Calculated properties

According to r2SCAN, the (001) surface of BaSc4Au3Sn in P4/nmm, #129 has a surface energy of 0.26 J/m².
At the rev-vdW-DF2 level, K2CdI2F2 in I4/mmm shows a formation energy of -1.88 eV per atom.
At the r2SCAN level, CuGaCl4 in P-42c, #112 shows a formation energy of -1.11 eV per atom.
According to PBE, the (O, Sc)-codoped Σ5(310) GB in Ag has a boundary energy of -1.75 J/m², a work of separation of 1.03 J/m², a segregation energy of the least bound solute of -3.10 eV and a boundary expansion of 1.54 Å.